DFT results

formula	space group	system	functional	remark	result
amorphous Ga-Zn-O with Ga:Zn = 1:5	-	O atom (bonded to 4 Zn; 3.26 Å from the defect) at an O vacancy holding two H (charge 0; as two H on metals; the missing O was bonded to 4 Zn; nearest metals Zn at 2.0 Å, Zn at 2.1 Å, Zn at 2.4 Å, Zn at 2.8 Å and Zn at 2.9 Å)	r2SCAN	such values missed their lab check; a learned potential made the glass; includes a lasting rearrangement of the glass	quadrupole coupling C_Q of ¹⁷O 2.00 MHz; field-gradient asymmetry η 0.55
amorphous In-Zn-O with In:Zn = 1:1	-	O atom (bonded to 3 In; 3.14 Å from the defect) at an O vacancy (charge +2; the missing O was bonded to 2 In and 2 Zn; nearest metals In at 2.1 Å, In at 2.2 Å, Zn at 2.4 Å, Zn at 2.7 Å and Zn at 3.3 Å)	r2SCAN	such values missed their lab check; a learned potential made the glass; the sign means little, as η is near 1	quadrupole coupling C_Q of ¹⁷O 3.47 MHz; field-gradient asymmetry η 0.92
Ta-for-Ti substitution at the (100) 180° domain wall of tetragonal BaTiO3	-	with a and b clamped to SrTiO3, charge +1, defect at (0.5, 0.5, 0.5) of the non-polar parent's cell, one defect per 65 Å² of wall, wall moving held flat	r2SCAN+rVV10	not checked against measurements; uncorrected for its images' field, which can attract the wall	barrier for the wall to step through the defect (easier direction) 0.223 eV; barrier for the wall to step through the defect (harder direction) 0.223 eV
initially clean Mo(110) with 3.6 Br atoms added per nm²	-	recoil ejection of Br from the surface, kick along the outward normal to the Br atom, which has 3 Br-Mo bonds to the surface and is outermost, 0.84 nm² cell at 0 K	r2SCAN molecular dynamics	this method missed its lab check on differences between elements' cohesive energies; the fragment may still share charge with the slab where its flight was stopped	threshold recoil energy 4.29 eV; ratio of the threshold recoil energy to the frozen-atom removal energy 1.03
vapor-phase conversion of ScHCl2 and AlH3 into ScH2Cl and AlH2Cl by exchange of ligands	-	-	collision-limit rate theory on r2SCAN-D4//ωB97X-D3(BJ)	not checked against measurements; no saddle was found, and the real rate may be far lower; the pair may be trapped as a complex	log10 of an upper bound on the rate constant in cm³ molecule⁻¹ s⁻¹ (100 °C, high-pressure limit) -18.3; log10 of an upper bound on the rate constant in cm³ molecule⁻¹ s⁻¹ (200 °C, high-pressure limit) -16.2; log10 of an upper bound on the rate constant in cm³ molecule⁻¹ s⁻¹ (300 °C, high-pressure limit) -14.9; log10 of an upper bound on the rate constant in cm³ molecule⁻¹ s⁻¹ (400 °C, high-pressure limit) -13.9
cubic Cu	Fm-3m	cleavage fracture on a (111) plane decorated with Ag_Cu substitutional defects, 9.04 Ag per nm² or 1 per 2 primitive cells of the plane, neutral cell, cut between atomic planes 2.06 Å apart	r2SCAN+rVV10 on r2SCAN geometries	the same calculation in r2SCAN missed its lab check	change in the relaxed work of separation per Ag atom (its segregation energy from the crystal to the new surface, negative if it embrittles) -0.48 eV; relative change in the relaxed work of separation (from the pure crystal's) -18.8 %
otherwise clean InN(11-20) surface	-	reaction Cl* + H* → HCl(g) (recombinative desorption) at two bonded surface atoms (In-Cl and N-H), 1.40 nm² cell	RPBE//r2SCAN+rVV10	r2SCAN+rVV10 missed its lab check on barriers; no saddle was found	activation barrier 2.07 eV
0.7 HF nm⁻² on initially bare Si(111) with the (2×2) adatom–rest-atom reconstruction	-	removal of one surface atom as SiF(g), 1.53 nm² cell	HSE06//r2SCAN+rVV10	not checked against measurements; a rebuilt layer, which a real surface needn't reach; an upper bound	removal energy (at the easiest site found, with any ligands taken from the surface) 6.19 eV
bcc W Σ3 (112)[1-10] coherent twin boundary with Zn at the boundary	-	substituting for W, 1.36 solute atoms per nm²	PBEsol + Landauer transport	the same calculation in r2SCAN missed its lab check on pure metals' clean boundaries; the functionals differ widely on the added resistance; may not be converged	specific resistance added to the clean boundary's 0.128 fΩ m²; specific resistance 1.09 fΩ m²; mean electron reflection probability 50.2 %; Landauer conductance per area 0.4593 ×10¹⁵ S/m²
hexagonal Al1 C1 V2	P63/mmc	substitutional Li impurity at the vanadium site (Li_V)	optB86b-vdW on r2SCAN geometries	not checked against measurements	solution energy (against bulk Li and bulk V) 1.91 eV
hexagonal N1 Ta1	P-62m	substitutional Ir impurity at the N site (Ir_N), rich limits set by the pure elements or spontaneous vacancies, ignoring other compounds	RPBE on r2SCAN geometries	not checked against measurements; may not be converged with the cell's size	solution energy (Ta-rich, Ir from bulk Ir) 5.15 eV; solution energy (N-rich, Ir from bulk Ir) 7.12 eV
initially clean SrO-ended tetragonal SrTiO3(001) slab in which 0.8 O nm⁻² have each been replaced by 2 F	-	1.21 nm² cell	r2SCAN+rVV10	from a provisional projection	mean ICOHP of the intact back bonds to O before the modification (surface Sr bonded to 1 F of the added atoms) -0.62 eV; mean ICOHP of the intact back bonds to O after the modification (surface Sr bonded to 1 F of the added atoms) -0.60 eV